Formula  Space group  Case  Method  Remark  Result
TiNi2Pd  P4/mmm  -  r2SCAN  doubtful: the average over energy may be far from the value at the Fermi level itself, and can even change the other way  density of states within about 0.4 eV of the Fermi level 0.747 states/eV per atom
Rh-Pt-Ag compound RhPtAg  P4/nmm  copper incorporated on the silver sublattice (Cu_Ag), doped with 25% copper  rev-vdW-DF2  -  density of states within about 0.4 eV of the Fermi level 0.974 states/eV per atom
Ti-Sn compound Ti3Sn  Pm-3m  zinc incorporated on the tin sublattice (Zn_Sn), substitution level 1/8  LDA  -  density of states within about 0.4 eV of the Fermi level 1.499 states/eV per atom
Nb-Ru-Rh-Al compound NbRu2RhAl2  P4mm  -  PBEsol  -  density of states within about 0.4 eV of the Fermi level 0.508 states/eV per atom
Sr2MgAg3Bi4  C222  Ca substituting for Sr, 1 in 6  HISS  -  density of states within about 0.4 eV of the Fermi level 0.107 states/eV per atom
Ba2SrRu3O9  R-3m  -  PBEsol  -  density of states within about 0.4 eV of the Fermi level 0.588 states/eV per atom
strontium yttrium selenide (Sr4YSe5)  I4/m  -  rev-vdW-DF2  -  density of states within about 0.4 eV of the Fermi level 0.275 states/eV per atom
Hf2Ti3Nb3C4  P3m1  neutral Hf vacancy (next to 6 Hf, 3 Nb and 3 Ti), 48-atom cell  r2SCAN+SOC  -  density of states within about 0.4 eV of the Fermi level 0.588 states/eV per atom
titanium vanadium antimonide (Ti6VSb2)  P-62m  neutral antisite antimony on the titanium sublattice (Sb_Ti) (13-fold site), 27 atoms/cell  r2SCAN+D3(BJ)  -  density of states within about 0.4 eV of the Fermi level 0.927 states/eV per atom
titanium iron aluminum silicide (Ti3FeAl3Si2)  P-62m  vanadium incorporated on the titanium sublattice, doped with 16.7% vanadium  MS0  -  density of states within about 0.4 eV of the Fermi level 0.656 states/eV per atom
LiEuPSe4  Ama2  -  HSE06  -  density of states within about 0.4 eV of the Fermi level 0.001 states/eV per atom; largest spin moment on one atom 6.962 μB
Ta2W2VC5  I4/mmm  neutral W vacancy, 50-atom cell  BEEF-vdW  -  density of states within about 0.4 eV of the Fermi level 0.422 states/eV per atom; spin polarisation near the Fermi level 3.07 %; net spin moment of the cell 0.947 μB; largest spin moment on one atom 0.756 μB
Y3SeS2  P-3m1  scandium incorporated on the yttrium sublattice (Sc_Y) (next to 6 S), substitution level 1/12  HSE06  -  density of states within about 0.4 eV of the Fermi level 0.423 states/eV per atom
Sr-Au-Zn-Sn compound SrAu2ZnSn  I-4m2  -  rev-vdW-DF2  -  density of states within about 0.4 eV of the Fermi level 0.447 states/eV per atom
lanthanum zinc aluminum silicide (La2Zn4Al3Si)  P-4m2  neutral silicon vacancy (V_Si), 40 atoms/cell  HSE06  -  density of states within about 0.4 eV of the Fermi level 0.258 states/eV per atom
Mn-Ni-Al compound MnNi2Al4  R-3m  silver incorporated on the nickel sublattice (Ag_Ni), substitution level 1/8  PBEsol  -  density of states within about 0.4 eV of the Fermi level 0.548 states/eV per atom; spin polarisation near the Fermi level -47.13 %; net spin moment of the cell 5.905 μB; largest spin moment on one atom 1.965 μB